Computed values

In1 O4 Sb1 [Cmmm] by r2SCAN => average Bader volume of In 11.2 Å3, average Bader volume of Sb 9.3 Å3, average Bader volume of O 13.3 Å3
Ga1 Ge1 Sb1 [R-3m] by r2SCAN+rVV10 => average Bader volume of Ga 20.6 Å3, average Bader volume of Ge 24.9 Å3, average Bader volume of Sb 34.2 Å3
Br8 Tl5 Y1 [P1] by r2SCAN+rVV10 => average Bader volume of Tl 31.3 Å3, average Bader volume of Y 15.3 Å3, average Bader volume of Br 35.0 Å3
Ca3In4Ge2 [P-62m] by r2SCAN => average Bader volume of Ca 15.2 Å3, average Bader volume of In 28.6 Å3, average Bader volume of Ge 33.7 Å3